DFT results

YLaGe3 in #63 by r2SCAN -> spectral extent of optical hyperbolicity 0.00 eV, avg. Im ε_inter for λ from 800 to 2500 nm 37
PdGa4 in P-421c by r2SCAN -> spectral extent of optical hyperbolicity 0.00 eV, avg. Im ε_inter for λ from 800 to 2500 nm 66
Ti3C2Sb in P63/mmc by r2SCAN -> spectral extent of optical hyperbolicity 0.00 eV, avg. Im ε_inter for λ from 800 to 2500 nm 37
InAg4Mg3 in #123 by r2SCAN -> spectral extent of optical hyperbolicity 0.00 eV, avg. Im ε_inter for λ from 800 to 2500 nm 15